DFT results

Compound  Space group  System  Method  Remark  Result
Ta2W3Si10  C2/m  -  PET-OMat-S (machine-learned potential)  without LO-TO splitting  highest phonon wavenumber at q = 0 (without LO–TO splitting) 416 1/cm
tetragonal La2MnPt4Si3  P-4m2, No. 115  -  r²SCAN  not the ground state  near-Fermi-level density of states (DOS, window half-width ≈ 0.4 eV) 0.546 states/eV per atom; DOS spin polarization near E_F -8.32 %; largest local spin magnetic moment μ_spin 4.008 μB
monoclinic Ge2SbTe2Se  Pm, No. 6  -  TM  -  near-Fermi-level density of states (DOS, window half-width ≈ 0.4 eV) 0.237 states/eV per atom
monoclinic IrNi3B2  C2/m, No. 12  (001) slab, 12.0 Å thick layer  PBEsol  -  workfunction 4.8 eV